Simulation summary

Formula; Symmetry; Functional; Calculated band gap [eV]
BaIn₆Ga₂; P4/mmm; HSE; 0.0